β-silicon nitride in P6_3/m, hexagonal, vacancy-Ti pair (V_N–Ti_Si), q = 0, S = 1/2, 3-fold coordinated N site with a mean Si–N distance of 1.73 Å, approximate Cs symmetry | r2SCAN on HSE06 geometries | N↑ − N↓ summed over all N atoms: 0.18 electrons | N↑ − N↓ summed over all Si atoms: 0.26 electrons | N↑ − N↓ summed over all Ti atoms: 0.57 electrons